DFT results

1. amorphous InGaZnO4 (cooled at 270 K/ps), O atom (neighbours Zn at 1.93 Å (which has 4 O), Zn at 1.94 Å (3 O), Zn at 1.98 Å (4 O), In at 2.34 Å (6 O)), defect-free, quenched sample 6, 1 eV broadening, energy scale calibrated to ZnO's measured peak: r²SCAN with half a core hole (remark: such values missed their lab check; a learned potential made the glass) onset energy of the oxygen K-edge NEXAFS spectrum at the 0.25 Mb level 531.93 eV, normalized first moment of the O K-edge XAS spectrum over 528–548 eV 538.82 eV, O K-edge XANES peak energy (peak 1 of 5) 534.8 eV, absorption peak position E_peak at the O K edge (peak 2 of 5) 536.9 eV, oxygen K-edge NEXAFS peak position (3rd peak out of 5) 540.6 eV, X-ray absorption peak energy E_p (O K edge, 4th of 5 peaks) 542.4 eV
2. amorphous indium-zinc oxide (1:2 In:Zn), O atom (neighbours Zn at 1.93 Å (which has 5 O), Zn at 1.97 Å (4 O), Zn at 1.98 Å (4 O), Zn at 1.98 Å (4 O)), defect-free, quenched sample 3, 1 eV broadening, energy scale calibrated to ZnO's measured peak: r²SCAN with a full core hole (remark: such values missed their lab check; a learned potential made the glass) onset energy of the oxygen K-edge NEXAFS spectrum at the 0.25 Mb level 532.09 eV, normalized first moment of the O K-edge XAS spectrum over 528–548 eV 539.16 eV, O K-edge XANES peak energy (peak 1 of 5) 534.3 eV, absorption peak position E_peak at the O K edge (peak 2 of 5) 537.1 eV, oxygen K-edge NEXAFS peak position (3rd peak out of 5) 542.5 eV, X-ray absorption peak energy E_p (O K edge, 4th of 5 peaks) 544.3 eV